Within DD-RSH-CAM, the point defect Sr_Si in zinc blende Ge0.5Si0.5 is found to have a nearest-neighbour Sr–Ge distance, charge state +1 of 2.81 Å, a Δr(Sr) from the lattice site, q = +1 of 1.25 Å, a nearest-neighbour Sr–Ge distance, charge state 0 of 2.80 Å, a Δr(Sr) from the lattice site, q = 0 of 1.25 Å, a nearest-neighbour Sr–Ge distance, charge state -1 of 2.81 Å and a Δr(Sr) from the lattice site, q = -1 of 1.24 Å.
the aqueous cleavage of the Si-N bond of Si(OSiH3)(NH2)2-NHSiH3 (a cluster model of silicon oxynitride) by OH⁻ (3 further explicit waters, etchant at 1 mol/L, associative path) was studied in ωB97M-V/C-PCM//B3LYP-D4 (remark: this method missed its lab check; ωB97M-V's Si-N barriers are far below those from measured etch rates), where its Gibbs free energy barrier at 25 °C (largest rise from the reactants or any preceding minimum) equals 62.5 kJ/mol and its decadic logarithm of the Eyring–Polanyi rate per bond in s⁻¹ at 25 °C with etchant at 1 mol dm⁻³ equals 1.8.
the gas-phase dissociative electron attachment e⁻ + SiEt → Si + C2H5⁻ was studied in B2GP-PLYP-D3(BJ)//ωB97X-D3(BJ) (remark: not checked against measurements), where its minimum energy thermochemically required for the reaction at 0 K equals 3.07 eV.
Within DFT (r2SCAN), the CsCl-type RuSi(110)/6.7 Cl atoms per nm²/CsCl-type RuSi(110) junction (sequence from the lowest layer up, close-packed atomic rows parallel to each other) (remark: this method missed its lab check; an idealized interface; the parted faces rebuild) is found to have a minimum work of separation of 0.61 J/m^2.
Within RPBE at r2SCAN's lattice, the N_O-P_Si complex in α-quartz silica (P3_221) (charge +1, C1 symmetry, atom: the defect's N, with 1 P and 1 Si as neighbours) is found to have a highest single-atom vibrational wavenumber with all other atoms frozen of 967 cm⁻¹.
Within rev-vdW-DF2, a layer of atomic H on the Al-terminated θ-CuAl2(001) surface (H coverage of 9.6 atoms/nm²) (remark: this method missed its lab check on pure metals) is found to have a mean adsorption energy per H atom (H taken from gaseous ½ H2, negative if exothermic) of -0.08 eV.
an isolated B⁰–N⁰ atom pair (lowest-energy state found, with respect to the isolated atoms) was studied in scalar-relativistic ωB97M-V (remark: not checked against measurements), where its interaction energy at a separation of 0.25 Å equals 566.0 eV, its interaction energy at a separation of 0.3 Å equals 376.9 eV, its interaction energy at a separation of 0.35 Å equals 263.0 eV, its interaction energy at a separation of 0.4 Å equals 191.2 eV, its interaction energy at a separation of 0.45 Å equals 143.8 eV and its interaction energy at a separation of 0.5 Å equals 110.9 eV.
Within r2SCAN+rVV10, the reaction P2(g) → P2* (adsorption of a growth species) on H-passivated GaP(001) 2×2 surface (one H on each dimer, 1.18 nm² cell) (remark: not checked against measurements) is found to have an adsorption energy (negative if bound) of -0.53 eV.
Within transition-state theory on rev-vdW-DF2//r2SCAN+rVV10, dicarbonyl(cyclopentadienyl)(ethyl)ruthenium adsorbed on a full inhibitor layer of acetic acid (bound by AcOH → C2H3O2* + ½ H2; 7.6 per nm²) on bare Ru(0001) surface (supercell area 1.57 nm², p_gas = 10 Pa) (remark: not checked against measurements; with estimated vibrations) is found to have a log10 of the equilibrium fractional coverage by the intact molecule at 250 °C, ignoring reactions of -11.1.
Within DFT (r2SCAN), an O atom (bonded to 1 In and 2 Ga at 1.87 to 2.13 Å) in InGaZnO4 quenched into the amorphous state at 270 K ps⁻¹ (pristine, quenched model 1) (remark: such values missed their lab check; a learned potential made the glass) is found to have a ¹⁷O QCC (C_Q) of 6.02 MHz and an electric-field-gradient (EFG) asymmetry η of 0.25.
The etch reaction TiO2(s) + 4 Hacac(g) → Ti(acac)4(g) + 2 H2O(g) of TiO2 (bulk) (P42/mnm) was studied in r2SCAN+rVV10, where its total reaction energy per atom removed equals 0.70 eV.
Ir_3/α-Al2O3(0001) (clean surface) (lowest-energy flat-lying configuration) was studied in r2SCAN+rVV10 (remark: the flat form isn't level), where its shortest Ir-Ir bond length in the cluster equals 2.29 Å, its d_min(O_surf) equals 2.10 Å, its qB(cluster) equals -0.41 e, its sum of the Hirshfeld spin moments of the cluster atoms equals 3.0 μ_B and its binding energy of the cluster to the surface, relative to the free cluster in the same frozen geometry (positive if bound) equals 5.12 eV.
Within r2SCAN+rVV10, an unsupported (-111) nanosheet comprising 6 cationic layers of m-Hf0.5Zr0.5O2 (P21/c) (Hf and Zr in alternate planes, bare, doped with 2 N for O and 1 O vacancy per 44 Å² cell, dopants in the outermost cation layer) (remark: not checked against measurements) is found to have a dopant solution energy referenced to NH3 (taken up) and H2O (released) of 2.800 eV per N and a vacuum-level step change ΔΔE_vac (doped minus undoped, dopant side minus opposite side) of -0.91 eV.
Within binary-encounter-Bethe (BEB) theory on Hartree-Fock orbitals with an ωB97M-V threshold, gaseous CH2=C=O (name: ketene) (remark: not checked against measurements) is found to have an electron energy E_max at peak ionization cross section of 86 eV.
Within r2SCAN-D4/SMD//B3LYP-D4, the aqueous cleavage of the Si-N bond of Si(NH2)2F-NHSiH3 (a cluster model of silicon nitride) by H2O2 (keeping its O-O bond) (1 M etchant, 3 more waters treated explicitly, associative channel) (remark: this method missed its lab check) is found to have a G(product complex) − G(separated reactants) at 25 °C of -42.4 kJ/mol.
Within scalar-relativistic r2SCAN, an isolated pair of neutral Mg and Bi atoms (lowest electronic state found) is found to have a highest occupied one-electron energy level at an internuclear separation of 1.2 Å of -5.70 eV, a highest occupied one-electron energy level at an internuclear separation of 1.3 Å of -5.51 eV, a highest occupied one-electron energy level at an internuclear separation of 1.4 Å of -5.34 eV, a highest occupied one-electron energy level at an internuclear separation of 1.5 Å of -5.37 eV, a highest occupied one-electron energy level at an internuclear separation of 1.6 Å of -5.19 eV and a highest occupied one-electron energy level at an internuclear separation of 1.8 Å of -4.82 eV.
Within optB88-vdW//rev-vdW-DF2, the reaction cyclo[CH(SiH3)CHCHCHCH]* → cyclo[CH(SiH2)CHCHCHCH]* + H* on Si-terminated hexagonal MoSi2(10-11) (remark: not checked against measurements) is found to have a ΔEr (each adsorbed species calculated separately) of -0.75 eV.
the gas-phase reaction Si(CH3)3(N(CH3)2) + Si(NH2)(OSiH3)3 → Si(CH3)3(NHSi(OSiH3)3) + HN(CH3)2 (second reactant: a molecular model of an amino group on oxide; surface modeled: silicon oxynitride) was studied in transition-state theory with Eckart tunneling on PBE0-D3(BJ)//ωB97X-D3(BJ) (remark: not checked against measurements), where its log10 of the bimolecular rate constant in cm³/(molecule·s) at 100 °C (high-pressure limit) equals -31.5, its log10 of the bimolecular rate constant in cm³/(molecule·s) at 200 °C (high-pressure limit) equals -28.6, its log10 of the bimolecular rate constant in cm³/(molecule·s) at 300 °C (high-pressure limit) equals -26.7 and its log10 of the bimolecular rate constant in cm³/(molecule·s) at 400 °C (high-pressure limit) equals -25.4.
the gas-phase reaction SnI2 → SnI + I was studied in CCSD(T)//PBE0-D3(BJ) (remark: spin-orbit coupling is treated only roughly), where its bond dissociation enthalpy (BDE) at 298 K equals 250.0 kJ/mol.
Within HISS, a Ga dangling bond back-bonded to three N atoms near the interface of SiO2 on the polar faces of GaN (0.7 Å into the GaN from interface 1, the Ga face, (0001), of GaN against SiO2, total charge 0, reaction: among the atoms of Ga• + HF, a step that breaks Ga-O, Ga-F, Ga-O and O-H and forms Ga-F and H-H) (remark: one path at one site in one model; a more direct path may be much lower; an end point may not be fully relaxed; may include a change elsewhere in the stack; more than one step, with one saddle converged; not checked against measurements) is found to have a reverse reaction barrier of 0.94 eV.
Within ωB97X-D3(BJ), gaseous Mo(NtBu) (name: (tert-butylimido)molybdenum) (remark: a ground state's spin is unsure) is found to have a zero-point energy correction of 3.455 eV.
Within r2SCAN+rVV10, AlN (wurtzite), Dy content 8.33% of cation sites (unstressed, one Al44Dy4N48 SQS, uniform polarity inversion across the flat-layer hexagonal state) is found to have a mean anion–cation relative displacement of 1.165 Å and a path-averaged effective charge of an anion of -2.98 e.
Within transition-state theory on r2SCAN-D4//PBE0-D3(BJ), the gas-phase reaction Hf(NMe2)3(NEt2) → HfH(NMe2)3 + EtN=CHMe (remark: not checked against measurements; the saddle lies below the separated products) is found to have a log10[k∞(200 °C)/s⁻¹] of -4.6, a log10[k∞(300 °C)/s⁻¹] of -1.6 and a log10[k∞(400 °C)/s⁻¹] of 0.6.
The point defect Be_Ni in B2 nickel monoaluminide was studied in DFT (r2SCAN) (remark: not checked against measurements), where its defect relaxation volume equals -0.1 Å^3, its dE_f/dε for biaxial strain in the (001) plane, tension positive equals 1 meV/% and its strain derivative of the defect formation energy under uniaxial tension along [100] equals 0 meV/%.